Simulation summary

Q: What does RPBE ΔSCF on r2SCAN+rVV10 geometries give for a Cu atom (in C5H7CuO2; bonded to 2 O, and to 3 Rh of the surface) of the adsorbed product of the step Cu(acac)2 → Cu(acac)* + acac* on pristine rhodium (111) substrate (adsorption density 1.01 nm⁻²) (remark: its lab check passed, but had no case like this; its calibration, in a metal, may not carry over; the product may have lower forms; less sure for a transition metal in a compound)?
A: The Cu 2p3/2 core-level binding energy (CLBE, Fermi-level reference, aligned to one measured peak) is 931.57 eV.

Task: estimate the RPBE ΔSCF on r2SCAN+rVV10 geometries result for a surface Cu atom (bonded to 8 Cu, and to N of the adsorbate; 0.1 Å above the adsorbate-free surface's top heavy atom) beside intact adsorbed aniline on pristine copper (100) substrate (adsorption density 0.99 nm⁻²) (remark: its lab check passed, but had no case like this).
Answer: Cu 2p3/2 core-level binding energy (CLBE, Fermi-level reference, aligned to one measured peak) 932.49 eV and Cu 2p3/2 binding energy shift relative to the substrate peak -0.32 eV